Calculated properties

Task: estimate the SevenNet-l3i5 (machine-learned potential) result for a Bi_Ge center in GeSi2C2Sn (space group I-4m2, tetragonal) (1 in 5) (remark: doubtful: it relaxed to a cell whose proportions differ from the given one's by over 8%).
Answer: substitution energy 1.6 eV

Q: What does rev-vdW-DF2 give for a Sb_Nb center in NbCu3Se4 (space group P-42m, tetragonal) (under -3% of biaxial strain in the (001) plane (on the ordered crystal's own axes), 1 in 4) (remark: doubtful: it includes the strain energy of another functional's geometry)?
A: The substitution energy is 4.4 eV.

Q: What does optB88-vdW give for Zn substituting for Al (site 4 of 5) in WMoAl10 (space group P312) (1 in 30) (remark: doubtful: it includes the strain energy of another functional's geometry)?
A: The substitution energy is 0.5 eV.

Task: estimate the PET-MAD-S 1.6 (machine-learned potential) result for a C_N center in MoN (space group P63/mmc, hexagonal) (1 in 16).
Answer: substitution energy 0.5 eV

Q: What does DFT-r2SCAN give for Rh substituting for Ni (next to 4 Ni and 8 Ru) in Ru3CoNi4 (space group P2/m) (1 in 16) (remark: doubtful: it includes the strain energy of another functional's geometry)?
A: The substitution energy is 0.0 eV.

Q: What does AM05 give for Mg substituting for Si (site 3 of 4) in SiGe (space group P1) (1 in 16)?
A: The substitution energy is 1.6 eV.

Q: What does DFT-PBE give for a Hg_Tl center in AuCu3-type Tl3La (1 in 24)?
A: The substitution energy is 0.0 eV.

Task: estimate the AM05 result for a vanadium substitutional on titanium in half-Heusler SnPtTi (1 in 8) (remark: doubtful: it includes the strain energy of another functional's geometry).
Answer: substitution energy 1.9 eV

Q: What does SevenNet-l3i5 (machine-learned potential) give for an Al_Si center in 3C-SiC (1 in 16)?
A: The substitution energy is 0.6 eV.

Q: What does MACE-MPA-0 (machine-learned potential) give for an I_Cl center in a sheet of ZrNCl (1 in 8)?
A: The substitution energy is 1.1 eV.

Q: What does DFT-r2SCAN give for a Pd_Ag center in fcc Ag (1 in 27) (remark: doubtful)?
A: The substitution energy is -0.5 eV.

Task: estimate the PET-MAD-S 1.6 (machine-learned potential) result for a Ge_As center in PtSrAs (space group P63/mmc, hexagonal) (1 in 8).
Answer: substitution energy 0.5 eV

Q: What does DFT (LDA) give for a N_S center (next to 3 Mo) in MoWS2Te2 (space group P3m1, trigonal) (1 in 8) (remark: doubtful: it includes the strain energy of another functional's geometry)?
A: The substitution energy is 1.1 eV.

Q: What does PW91 give for a Si_Ge center in MgGeP2 (space group Pna21, orthorhombic) (1 in 8) (remark: doubtful: it includes the strain energy of another functional's geometry)?
A: The substitution energy is -0.5 eV.

Q: What does DFT-PBEsol give for Fe substituting for Pd in ThPd4Al8 (space group C2/m) (1 in 8)?
A: The substitution energy is 1.1 eV.

Q: What does DFT-PBE give for a Bi_Si center (next to 2 Si, 4 Ti and 3 Zr) in TiZrSi2 (space group Pmn21, orthorhombic) (1 in 16)?
A: The substitution energy is 2.9 eV.

Q: What does DFT-r2SCAN give for Ta substituting for Nb (site 5 of 8) in Nb2CN (space group Pm) (1 in 16) (remark: doubtful: the cells may differ in a second way, such as a distortion that only some of them made, so their differences needn't come from the stated change)?
A: The substitution energy is -0.1 eV.

Q: What does DFT-PBE give for a Te_Br center in Li4Cl3Br (space group Cmmm, orthorhombic) (1 in 4)?
A: The substitution energy is 3.3 eV.

Task: estimate the DFT-PBEsol result for a Hf_La center in LuLaF6 (space group P2/m, monoclinic) (1 in 4).
Answer: substitution energy 3.7 eV

Task: estimate the SevenNet-0 (machine-learned potential) result for Bi substituting for Zr in Zr2TiN3 (space group I4/mmm) (1 in 10).
Answer: substitution energy 6.8 eV

Q: What does DFT-PBEsol give for a Zr_Y center in InSc2YN4 (space group I-4m2, tetragonal) (1 in 4)?
A: The substitution energy is -0.4 eV.

Task: estimate the DFT-PBE result for a B_C center (next to 3 Hf and 3 Ti) in TiHf2C3 (space group P-3m1, trigonal) (1 in 12).
Answer: substitution energy 1.1 eV

Task: estimate the SevenNet-0 (machine-learned potential) result for a Ge_In center in InScN2 (space group R-3m, rhombohedral) (under -2% of biaxial strain in the (0001) plane ({111} on the underlying cubic axes), 1 in 7).
Answer: substitution energy 0.9 eV

Task: estimate the DFT (LDA) result for a Se_I center in paraelectric SbSI (1 in 8) (remark: doubtful: it includes the strain energy of another functional's geometry).
Answer: substitution energy 2.0 eV